Calculated properties

| formula | space group | system | functional | remark | result |
|---|---|---|---|---|---|
| beta-silicon nitride | P63/m, No. 176 | silicon-titanium pair (Si_N–Ti_Si), minimum-energy configuration at every charge state | HSE06 hybrid DFT | the spin is unsure; the supercell may bias an open shell's anisotropy; its two charges lie on unlike sites or axes; not checked against measurements | defect level E(+2/+1) − Ev, hydrostatic strain with ΔV/V₀ = -1.5% 2.166 eV; defect level E(+2/+1) − Ev, hydrostatic strain with ΔV/V₀ = +1.5% 1.452 eV; (+2/+1) charge transition level above the VBM at +2% biaxial strain in the (001) plane 0.886 eV; defect level E(+2/+1) − Ev in the most stable orientation, uniaxially stressed along [100] to -1% strain 1.942 eV; defect level E(+2/+1) − Ev in the most stable orientation, uniaxially stressed along [100] to +1% strain 1.604 eV |
| alpha-alumina | - | magnesium-silicon pair (Mg_Al–Si_Al), minimum-energy configuration at every charge state | HSE06 hybrid DFT | the supercell may bias an open shell's anisotropy; its two charges lie on unlike sites or axes; not checked against measurements | defect level E(+1/0) − Ev, hydrostatic strain with ΔV/V₀ = -1.5% 0.311 eV; defect level E(+1/0) − Ev, hydrostatic strain with ΔV/V₀ = +1.5% 0.393 eV; (+1/0) charge transition level above the VBM at -2% biaxial strain in the (001) plane 0.192 eV; (+1/0) charge transition level above the VBM at +2% biaxial strain in the (001) plane 0.324 eV; defect level E(+1/0) − Ev in the most stable orientation, uniaxially stressed along [100] to -1% strain 0.328 eV; defect level E(+1/0) − Ev in the most stable orientation, uniaxially stressed along [100] to +1% strain 0.347 eV |
| ordered Hf0.5Zr0.5O2 | Pc, No. 7 | aluminum-fluorine pair (Al_Zr–F_O), atomically ordered alloy, global-minimum geometry for each charge state q | HSE06 hybrid DFT | the supercell may bias an open shell's anisotropy; not checked against measurements | defect level E(0/-1) − Ev, hydrostatic strain with ΔV/V₀ = -1.5% 5.455 eV; defect level E(0/-1) − Ev, hydrostatic strain with ΔV/V₀ = +1.5% 5.382 eV; (0/-1) charge transition level above the VBM at -2% biaxial strain in the (001) plane 5.440 eV; (0/-1) charge transition level above the VBM at +2% biaxial strain in the (001) plane 5.419 eV; CTL (0/-1) referenced to the valence band edge at -1% strain, uniaxial loading along [100] 5.376 eV; CTL (0/-1) referenced to the valence band edge at +1% strain, uniaxial loading along [100] 5.455 eV |
| hexagonal lanthanum oxide | - | yttrium-oxygen pair (Y_La–O_i), minimum-energy configuration at every charge state | HSE06 hybrid DFT | not checked against measurements | defect level E(+2/0) − Ev, hydrostatic strain with ΔV/V₀ = -1.5% 1.017 eV; defect level E(+2/0) − Ev, hydrostatic strain with ΔV/V₀ = +1.5% 1.116 eV; (+2/0) charge transition level above the VBM at +2% biaxial strain in the (001) plane 1.124 eV; defect level E(+2/0) − Ev in the most stable orientation, uniaxially stressed along [100] to -1% strain 1.013 eV; defect level E(+2/0) − Ev in the most stable orientation, uniaxially stressed along [100] to +1% strain 1.054 eV |
| 4H-silicon carbide | - | carbon-gallium pair (C_Si–Ga_Si), minimum-energy configuration at every charge state | HSE06 hybrid DFT | its two charges lie on unlike sites or axes; not checked against measurements | defect level E(0/-1) − Ev, hydrostatic strain with ΔV/V₀ = -1.5% 0.517 eV; defect level E(0/-1) − Ev, hydrostatic strain with ΔV/V₀ = +1.5% 0.516 eV; (0/-1) charge transition level above the VBM at -2% biaxial strain in the (001) plane 0.498 eV; (0/-1) charge transition level above the VBM at +2% biaxial strain in the (001) plane 0.395 eV; defect level E(0/-1) − Ev in the most stable orientation, uniaxially stressed along [100] to -1% strain 0.486 eV; defect level E(0/-1) − Ev in the most stable orientation, uniaxially stressed along [100] to +1% strain 0.508 eV |
| zinc-blende gallium arsenide | - | ruthenium replacing gallium (Ru_Ga), minimum-energy configuration at every charge state | HSE06 hybrid DFT | - | defect level E(+1/0) − Ev, hydrostatic strain with ΔV/V₀ = -1.5% 0.662 eV; defect level E(+1/0) − Ev, hydrostatic strain with ΔV/V₀ = +1.5% 0.669 eV; defect level (+1/0) above Ev with -2% biaxial strain in the (001) plane, in the energetically preferred orientation 0.490 eV; defect level (+1/0) above Ev with +2% biaxial strain in the (001) plane, in the energetically preferred orientation 0.467 eV; defect level E(+1/0) − Ev in the most stable orientation, uniaxially stressed along [110] to -1% strain 0.588 eV; defect level E(+1/0) − Ev in the most stable orientation, uniaxially stressed along [110] to +1% strain 0.583 eV |
| wurtzite gallium nitride | P63mc, No. 186 | lithium-magnesium pair (Li_Ga–Mg_Ga), minimum-energy configuration at every charge state | HSE06 hybrid DFT | the pair may not be bound; not checked against measurements | defect level E(-2/-3) − Ev, hydrostatic strain with ΔV/V₀ = -1.5% 1.995 eV; defect level E(-2/-3) − Ev, hydrostatic strain with ΔV/V₀ = +1.5% 1.984 eV; (-2/-3) charge transition level above the VBM at -2% biaxial strain in the (001) plane 1.873 eV; (-2/-3) charge transition level above the VBM at +2% biaxial strain in the (001) plane 1.929 eV; defect level E(-2/-3) − Ev in the most stable orientation, uniaxially stressed along [100] to -1% strain 1.934 eV; defect level E(-2/-3) − Ev in the most stable orientation, uniaxially stressed along [100] to +1% strain 1.968 eV |
| diamond cubic Si | Fd-3m | Pt on Si's site next to Zn on Si's site, in its lowest form at each charge | HSE06 hybrid DFT | - | defect level E(0/-1) − Ev, hydrostatic strain with ΔV/V₀ = -1.5% 0.973 eV; defect level E(0/-1) − Ev, hydrostatic strain with ΔV/V₀ = +1.5% 0.924 eV; defect level (0/-1) above Ev with -2% biaxial strain in the (001) plane, in the energetically preferred orientation 0.824 eV; defect level (0/-1) above Ev with +2% biaxial strain in the (001) plane, in the energetically preferred orientation 0.679 eV; defect level E(0/-1) − Ev in the most stable orientation, uniaxially stressed along [110] to -1% strain 0.861 eV; defect level E(0/-1) − Ev in the most stable orientation, uniaxially stressed along [110] to +1% strain 0.844 eV |
| monoclinic ZrO2 | P21/c | C on O's site next to Nb on Zr's site, in its lowest form at each charge | HSE06 hybrid DFT | its two charges lie on unlike sites or axes; not checked against measurements | defect level E(+3/-1) − Ev, hydrostatic strain with ΔV/V₀ = -1.5% 2.754 eV; defect level E(+3/-1) − Ev, hydrostatic strain with ΔV/V₀ = +1.5% 2.766 eV; (+3/-1) charge transition level above the VBM at -2% biaxial strain in the (001) plane 2.832 eV; (+3/-1) charge transition level above the VBM at +2% biaxial strain in the (001) plane 2.754 eV; CTL (+3/-1) referenced to the valence band edge at -1% strain, uniaxial loading along [100] 2.769 eV; CTL (+3/-1) referenced to the valence band edge at +1% strain, uniaxial loading along [100] 2.737 eV |
| HfO2 | Pca21 | F on O's site next to Mg on Hf's site, in its lowest form at each charge | HSE06 hybrid DFT | not checked against measurements | defect level E(-1/-3) − Ev, hydrostatic strain with ΔV/V₀ = -1.5% 5.845 eV; defect level E(-1/-3) − Ev, hydrostatic strain with ΔV/V₀ = +1.5% 5.728 eV; (-1/-3) charge transition level above the VBM at -2% biaxial strain in the (001) plane 5.754 eV; (-1/-3) charge transition level above the VBM at +2% biaxial strain in the (001) plane 5.744 eV; CTL (-1/-3) referenced to the valence band edge at -1% strain, uniaxial loading along [100] 5.773 eV; CTL (-1/-3) referenced to the valence band edge at +1% strain, uniaxial loading along [100] 5.794 eV |
| fluorite calcium fluoride | - | oxygen-oxygen pair (O_F–O_F), minimum-energy configuration at every charge state | HSE06 hybrid DFT | the supercell may bias an open shell's anisotropy; not checked against measurements | defect level E(+2/+1) − Ev, hydrostatic strain with ΔV/V₀ = -1.5% 2.281 eV; defect level E(+2/+1) − Ev, hydrostatic strain with ΔV/V₀ = +1.5% 2.404 eV; defect level (+2/+1) above Ev with -2% biaxial strain in the (001) plane, in the energetically preferred orientation 2.117 eV; defect level (+2/+1) above Ev with +2% biaxial strain in the (001) plane, in the energetically preferred orientation 2.282 eV; defect level E(+2/+1) − Ev in the most stable orientation, uniaxially stressed along [110] to -1% strain 2.354 eV; defect level E(+2/+1) − Ev in the most stable orientation, uniaxially stressed along [110] to +1% strain 2.356 eV |
| monoclinic gallium oxide | - | hafnium-lithium pair (Hf_Ga–Li_Ga), minimum-energy configuration at every charge state | HSE06 hybrid DFT | the supercell may bias an open shell's anisotropy; not checked against measurements | defect level E(0/-1) − Ev, hydrostatic strain with ΔV/V₀ = -1.5% 1.151 eV; defect level E(0/-1) − Ev, hydrostatic strain with ΔV/V₀ = +1.5% 1.156 eV; (0/-1) charge transition level above the VBM at -2% biaxial strain in the (001) plane 1.129 eV; (0/-1) charge transition level above the VBM at +2% biaxial strain in the (001) plane 1.060 eV; CTL (0/-1) referenced to the valence band edge at -1% strain, uniaxial loading along [100] 1.148 eV; CTL (0/-1) referenced to the valence band edge at +1% strain, uniaxial loading along [100] 1.155 eV |
| ZB indium phosphide | - | beryllium-vacancy pair (Be_In–V_P), minimum-energy configuration at every charge state | HSE06 hybrid DFT | - | defect level E(+2/0) − Ev, hydrostatic strain with ΔV/V₀ = -1.5% 0.413 eV; defect level E(+2/0) − Ev, hydrostatic strain with ΔV/V₀ = +1.5% 0.625 eV; defect level (+2/0) above Ev with -2% biaxial strain in the (001) plane, in the energetically preferred orientation 0.276 eV; defect level (+2/0) above Ev with +2% biaxial strain in the (001) plane, in the energetically preferred orientation 0.505 eV; defect level E(+2/0) − Ev in the most stable orientation, uniaxially stressed along [110] to -1% strain 0.406 eV; defect level E(+2/0) − Ev in the most stable orientation, uniaxially stressed along [110] to +1% strain 0.510 eV |
| rhombohedral LaAlO3 | R-3c | N on O's site next to a vacancy of Al, in its lowest form at each charge | HSE06 hybrid DFT | rough, as the host's stress is far from linear; the pair may not be bound; the supercell may bias an open shell's anisotropy; not checked against measurements | defect level E(+1/-3) − Ev, hydrostatic strain with ΔV/V₀ = -1.5% 2.609 eV; defect level E(+1/-3) − Ev, hydrostatic strain with ΔV/V₀ = +1.5% 2.558 eV; (+1/-3) charge transition level above the VBM at +2% biaxial strain in the (001) plane 2.452 eV; defect level E(+1/-3) − Ev in the most stable orientation, uniaxially stressed along [100] to -1% strain 2.505 eV; defect level E(+1/-3) − Ev in the most stable orientation, uniaxially stressed along [100] to +1% strain 2.555 eV |
| α-quartz silica | P3221, No. 154 | fluorine-germanium pair (F_O–Ge_Si), minimum-energy configuration at every charge state | HSE06 hybrid DFT | the supercell may bias an open shell's anisotropy; its two charges lie on unlike sites or axes; not checked against measurements | defect level E(0/-1) − Ev, hydrostatic strain with ΔV/V₀ = -1.5% 4.724 eV; defect level E(0/-1) − Ev, hydrostatic strain with ΔV/V₀ = +1.5% 4.829 eV; (0/-1) charge transition level above the VBM at -2% biaxial strain in the (001) plane 4.680 eV; (0/-1) charge transition level above the VBM at +2% biaxial strain in the (001) plane 4.901 eV; defect level E(0/-1) − Ev in the most stable orientation, uniaxially stressed along [100] to -1% strain 4.751 eV; defect level E(0/-1) − Ev in the most stable orientation, uniaxially stressed along [100] to +1% strain 4.796 eV |
| B4 zinc oxide | - | chromium replacing zinc (Cr_Zn), minimum-energy configuration at every charge state | HSE06 hybrid DFT | not checked against measurements | defect level E(+2/+1) − Ev, hydrostatic strain with ΔV/V₀ = -1.5% 1.434 eV; defect level E(+2/+1) − Ev, hydrostatic strain with ΔV/V₀ = +1.5% 1.536 eV; (+2/+1) charge transition level above the VBM at -2% biaxial strain in the (001) plane 1.448 eV; (+2/+1) charge transition level above the VBM at +2% biaxial strain in the (001) plane 1.531 eV; defect level E(+2/+1) − Ev in the most stable orientation, uniaxially stressed along [100] to -1% strain 1.444 eV; defect level E(+2/+1) − Ev in the most stable orientation, uniaxially stressed along [100] to +1% strain 1.447 eV |
| cubic zinc sulfide | - | cobalt replacing zinc (Co_Zn), minimum-energy configuration at every charge state | HSE06 hybrid DFT | not checked against measurements | defect level E(0/-1) − Ev, hydrostatic strain with ΔV/V₀ = -1.5% 3.040 eV; defect level E(0/-1) − Ev, hydrostatic strain with ΔV/V₀ = +1.5% 3.076 eV; defect level (0/-1) above Ev with -2% biaxial strain in the (001) plane, in the energetically preferred orientation 2.975 eV; defect level (0/-1) above Ev with +2% biaxial strain in the (001) plane, in the energetically preferred orientation 2.974 eV; defect level E(0/-1) − Ev in the most stable orientation, uniaxially stressed along [110] to -1% strain 3.007 eV; defect level E(0/-1) − Ev in the most stable orientation, uniaxially stressed along [110] to +1% strain 3.033 eV |
| rutile SnO2 | P42/mnm | In on Sn's site next to Nb on Sn's site, in its lowest form at each charge | HSE06 hybrid DFT | the supercell may bias an open shell's anisotropy; not checked against measurements | defect level E(+1/0) − Ev, hydrostatic strain with ΔV/V₀ = -1.5% 0.222 eV; defect level E(+1/0) − Ev, hydrostatic strain with ΔV/V₀ = +1.5% 0.262 eV; (+1/0) charge transition level above the VBM at -2% biaxial strain in the (001) plane 0.223 eV; (+1/0) charge transition level above the VBM at +2% biaxial strain in the (001) plane 0.277 eV; CTL (+1/0) referenced to the valence band edge at -1% strain, uniaxial loading along [100] 0.243 eV; CTL (+1/0) referenced to the valence band edge at +1% strain, uniaxial loading along [100] 0.247 eV |
| zinc-blende cadmium telluride | - | tellurium divacancy (V_Te–V_Te), minimum-energy configuration at every charge state | HSE06 hybrid DFT | not checked against measurements | defect level E(+2/0) − Ev, hydrostatic strain with ΔV/V₀ = -1.5% 1.013 eV; defect level E(+2/0) − Ev, hydrostatic strain with ΔV/V₀ = +1.5% 1.229 eV; defect level (+2/0) above Ev with -2% biaxial strain in the (001) plane, in the energetically preferred orientation 0.935 eV; defect level (+2/0) above Ev with +2% biaxial strain in the (001) plane, in the energetically preferred orientation 1.115 eV; defect level E(+2/0) − Ev in the most stable orientation, uniaxially stressed along [110] to -1% strain 1.042 eV; defect level E(+2/0) − Ev in the most stable orientation, uniaxially stressed along [110] to +1% strain 1.126 eV |